DFT results

Within mBJ, Fe2Se3O9 (P63/m) (+3% uniaxial strain along [0001], other dimensions held) (remark: not the ground state) is found to have a calculated band-gap energy of 2.06 eV.
Within PET-MAD-S 1.6 (machine-learned potential), monoclinic Zn3Sb2S2Cl8 (No. 12) is found to have an enthalpy of formation of -0.98 eV atom⁻¹.
rhombohedral EuPbS2 (No. 166) was studied in DFT (PBEsol), where its largest atomic spin magnetic moment equals 6.570 Bohr magnetons.
Within PBE+D3(BJ), monoclinic NbPtSe4 (No. 10) (4 GPa) is found to have a maximum first-shell bond length around niobium of 2.592 Å and a ΔV/V of -6.807 %.
Within PET-OMAD-S (machine-learned potential), trigonal PtCuAl2 (No. 164) (remark: without LO-TO splitting) is found to have a highest phonon wavenumber at q = 0 (without LO–TO splitting) of 269 cm⁻¹.
orthorhombic TaNb2N3 (No. 71) (6 GPa) was studied in r²SCAN+rVV10, where its calculated band-gap energy equals 0.00 eV.
BaSrBi6 (P4/mmm) (-2% uniaxial strain along [100]) was studied in DFT (PBEsol), where its uniaxial stress σ (positive in tension) equals -0.490 GPa.
Within rVV10, orthorhombic MnFe2Co (No. 65) ((100)-plane biaxial strain: +4.5%, cell clamped out of plane) is found to have a net magnetic moment μ of 1.87 Bohr magnetons per atom.
CuPt-ordered GaP0.5As0.5 was studied in DFT (PBEsol), where its density equals 4.771 g/cm3 and its mean nearest-neighbour (NN) spacing equals 2.380 Å.
Within DFT-LDA, Mg4Bi2Se (P4/mmm) is found to have a lowest Γ-point phonon frequency excluding acoustic modes (imaginary reported as negative) of -69.40 cm⁻¹.
tetragonal BNbO4 (No. 141) was studied in DFT (PBEsol), where its lowest Γ-point phonon frequency excluding acoustic modes (imaginary reported as negative) equals 140.7 cm⁻¹, its orientationally averaged electronic relative permittivity εr,∞ equals 5.926, its zero-frequency electronic refractive index (directional average) equals 2.434 and its extraordinary minus ordinary refractive index equals -0.027.
Within GFN1-xTB (tight binding), monoclinic ordered Ge0.375Si0.625 (No. 6) is found to have a volume per atom of 22.9 Å³ per atom.
Within r2SCAN meta-GGA, KNiFeF6 (C2/c) is found to have a largest atomic spin magnetic moment of 4.260 Bohr magnetons.
Sc5In2N7 (Immm) (-1.6% uniaxial strain along [100]) was studied in DFT (PBEsol), where its unit-cell parameter a equals 3.160 Å, its lattice parameter b equals 4.552 Å, its unit cell dimension c equals 22.38 Å, its density equals 5.700 g/cm3, its mean nearest-neighbour (NN) spacing equals 2.220 Å and its shortest bond length from Sc to its first coordination sphere equals 2.183 Å.
orthorhombic InPO4 (No. 62) (uniaxial [010] strain of -1.2%) was studied in r2SCAN meta-GGA, where its maximum first-shell bond length around indium equals 2.278 Å and its mean strain normal to the load axis equals 0.308 %.
trigonal NbWSSe3 (No. 156) (+1% (0001) biaxial strain) was studied in DFT (PBE), where its electronic density of states near the Fermi level (within about 0.2 eV) equals 0.495 states/eV per atom.
Within HSE06@PBE, Ge3Si3N8 (Pm) (+1.6% biaxial strain in the (010) plane, other dimensions held) is found to have a calculated band-gap energy of 4.48 eV.
monoclinic HgMnS2 (No. 8) (-2.4% (001) biaxial strain) was studied in RPBE, where its net magnetic moment μ equals 0.00 Bohr magnetons per atom.
Within PET-OMAD-S (machine-learned potential), tetragonal InBAs2 (No. 115) (+4.5% (001) biaxial strain) is found to have a volume per atom of 21.1 Å³ per atom.
cubic Co3InN (No. 221) (constrained to the Co3CdN lattice) was studied in WC, where its calculated band-gap energy equals 0.00 eV.
trigonal Ge2Ga2Te5 (No. 164) (+2% (0001) biaxial strain) was studied in rev-vdW-DF2 (remark: doubtful), where its electronic density of states near the Fermi level (within about 0.2 eV) equals 0.388 states/eV per atom and its strain-induced change in total energy equals 4.651 meV atom⁻¹.
tetragonal BaSrZrNbO6 (No. 99) was studied in DFT (PBE), where its electronic density of states near the Fermi level (within about 0.2 eV) equals 0.233 states/eV per atom.
tetragonal IrCo2Ni (No. 123) was studied in r2SCAN meta-GGA, where its electronic density of states near the Fermi level (within about 0.2 eV) equals 0.907 states/eV per atom, its avg. Fermi velocity vF equals 3.549 10⁵ m/s, its spin polarization near the Fermi level equals -50.84 % and its largest atomic spin magnetic moment equals 2.073 Bohr magnetons.
hexagonal Al3P3N8 (No. 174) was studied in DFT-LDA (remark: doubtful), where its mh* (harmonic average over directions) equals 0.909 m_e.